First-principles data

[r²SCAN] Zn8Cu4Y (I4/mmm, no. 139): B0 = 111 GPa
[r²SCAN] WSrN3 (C2/m, no. 12): mean atomic volume = 15.2 Å³ per atom
[r²SCAN] fcc lanthanum metal(111) surface (Fm-3m, no. 225): E_surf = 0.73 J/m^2
[r2SCAN, with HSE06's ε∞] CaMo2O4 (I-4m2): maximum zone-center phonon frequency with LO-TO splitting = 679 cm^-1
[r2SCAN+rVV10] MnCd15Sn16As24P8 (P1): max. atomic moment = 4.10 Bohr magnetons, μ_0M_s = 0.00 T, energy change from FM to the most stable non-FM ordering = -1 meV per magnetic atom
[r2SCAN+rVV10] Al5Sr (P6/mmm, no. 191): crystallographic density Dx = 3.00 g cm⁻³, decomposition energy (negative if stable) = 61 meV per atom, cohesive energy = 3.60 eV per atom, DOS at the Fermi level = 0.39 per eV per atom
[r²SCAN] CoLaGeN (P4/nmm, no. 129): B0 = 145 GPa
[r2SCAN+D4] Li2C2N8·2H2O (P-1, no. 2): calculated smallest valence-to-conduction band separation at the same k-point = 4.82 eV
[r²SCAN] MnBa2O3(11-1) surface (C2/c, no. 15): E_surf = 0.75 J/m^2
[GGA-PBEsol] PdRuNb6 (Pm-3, no. 200): B0 = 214 GPa
[r²SCAN] CrHf24Ge15 (Imm2, no. 44): shear modulus = 90 GPa, modulus of elasticity = 222 GPa
[r²SCAN] Re2TaB (Cmcm, no. 63): shear modulus = 191 GPa, modulus of elasticity = 482 GPa
[r2SCAN+rVV10] Cd4Se3S (P-43m, no. 215): B0 = 56 GPa
[r²SCAN] AlFe3Ta3Si5(015) surface (Immm, no. 71): E_surf = 2.35 J/m^2
[r2SCAN+rVV10] CsDyHgTe3 (Cmcm): minimum anti-site pair energy = 1.74 eV
[r²SCAN] GaZr4C3 (P63/mmc, no. 194): shear modulus = 125 GPa, modulus of elasticity = 300 GPa
[r²SCAN] IrSc3C4(001) surface (C2/m, no. 12): E_surf = 1.82 J/m^2
[r2SCAN+rVV10] Mg7Tl5 (C2/m): B0 = 41 GPa
[r²SCAN] Sc2InS (R-3m): γ (most stable face and termination) = 0.82 J/m^2, work function Φ for the most stable facet and termination = 3.37 eV
[HSE] Rb3KNb4(PO4)8 (P-1): calculated bandgap energy = 4.44 eV
[r²SCAN] Ru2BaP2 (I4/mmm, no. 139): E_f = -1.08 eV per atom
[r²SCAN] Al2V5C3 (R-3m, no. 166): crystallographic density Dx = 5.08 g cm⁻³, decomposition energy (negative if stable) = 3 meV per atom, cohesive energy = 5.94 eV per atom, DOS at the Fermi level = 0.50 per eV per atom
[r2SCAN+rVV10] Bi8MnSb3S16Br4 (P-1): crystallographic density Dx = 6.27 g cm⁻³, decomposition energy (negative if stable) = 34 meV per atom, cohesive energy = 3.23 eV per atom, DOS at the Fermi level = 0.21 per eV per atom
[r²SCAN] Ru2Tl2O7 pyrochlore(111) surface: E_surf = 1.01 J/m^2
[r2SCAN+U+rVV10] CuNa3F6 (R-3, no. 148) (remark: the magnetic order is undecided): max. atomic moment = 1.24 Bohr magnetons, μ_0M_s = 0.00 T, energy change from FM to the most stable non-FM ordering = 0.0 meV per magnetic atom
[r²SCAN] Co2Sc3Si3 (Cmcm, no. 63) (remark: the magnetic order is undecided): max. atomic moment = 0.87 Bohr magnetons, μ_0M_s = 0.00 T, abs(P(EF)) = 0.00 %, energy change from FM to the most stable non-FM ordering = -4 meV per magnetic atom
[r2SCAN+rVV10] InSbSe (C2/m, no. 12): E_f = -0.35 eV per atom
[DD-RSH-CAM with spin-orbit coupling] ScGeSe3 (R-3): calculated bandgap energy = 2.06 eV
[r2SCAN+rVV10] BiGa2P (I-42d, no. 122), Ag interstitial (remark: sensitive to the k-mesh, may include the filling of a band): binding energy Eb of one inserted Ag atom = -2.11 eV
[r2SCAN+rVV10] TiHf7O16 (P1, no. 1): magnetic moment = 0.00 μ_B/atom
[r2SCAN+rVV10] Cd8Cu4Na (I4/mmm, no. 139): E_f = -0.03 eV per atom
[the study of a defect (r2SCAN, against HSE06's band edges)] zinc-blende GaAs (F-43m), interstitial Cu: formation energy of the defect with the Fermi level at mid-gap, under growth conditions that favour it = 1.68 eV, interstitial incorporation energy of copper from its elemental phase, with the Fermi level at the centre of the band gap = 1.68 eV